Simulation summary

We ran r2SCAN+SOC on W2Mo13 in P-1 and found that its DOS within ~0.4 eV of E$_{F}$ is 0.573 states/eV per atom.
When W substituting for Hf in HfNi2Si2 in I4/mmm (1 in 9) is calculated with GGA-PBEsol, the DOS within ~0.4 eV of E$_{F}$ is 0.533 states/eV per atom.
When Ca substituting for Sr (next to 1 Au and 2 Pd) in Sr8Pd5Au in I-4 (1 in 16) is calculated with r²SCAN, the DOS within ~0.4 eV of E$_{F}$ is 0.464 states/eV per atom.
We ran GGA-PBEsol on Cd substituting for Mg in tetragonal MgLa$_{2}$Pd$_{3}$As$_{4}$ in P$\bar{4}$m2 (sublattice concentration 1/4) and found that its DOS within ~0.4 eV of E$_{F}$ is 0.351 states/eV per atom.
When tetragonal Ru$_{2}$Al$_{3}$ in I4/mmm is calculated with HSE, the DOS within ~0.4 eV of E$_{F}$ is 0.199 states/eV per atom.
We ran revTPSS on hexagonal Ti$_{6}$Ga$_{2}$As in P$\bar{6}$2m and found that its DOS within ~0.4 eV of E$_{F}$ is 0.886 states/eV per atom.
We ran GGA-PBEsol on orthorhombic La$_{3}$Ni$_{2}$N$_{3}$SbP in Cmcm and found that its DOS within ~0.4 eV of E$_{F}$ is 0.335 states/eV per atom and its ΔH$_{mix}$ relative to La$_{3}$Ni$_{2}$N$_{3}$P$_{2}$ (I4/mmm) and La$_{3}$Ni$_{2}$N$_{3}$Sb$_{2}$ (I4/mmm) is 19.01 meV per atom.
We ran r²SCAN on Au substituting for Ag (site 3 of 3) in trigonal CoAg in P$\bar{3}$m1 (Au doping level: 16.7%) and found that its DOS within ~0.4 eV of E$_{F}$ is 0.671 states/eV per atom, its spin polarization near the Fermi level is -62.44 %, its total spin moment m$_{s}$ of the cell is 11.32 μB and its largest single-site spin moment (m$_{max}$) is 2.026 μB.